{"formula": "gaseous AsH2(NHMe)", "case": "name: (methylamino)arsine", "xc": "ωB97X-D3(BJ)", "shortest distance from the central arsenic atom to a ligand hydrogen atom [angstrom]": 1.520, "longest As–H distance from the central atom to a ligand [angstrom]": 1.534, "interatomic distance d(As-N) [angstrom]": 1.840, "H–As–H interatomic angle [°]": 91, "minimum H-As-N angle [°]": 95, "widest H–As–N angle [°]": 100}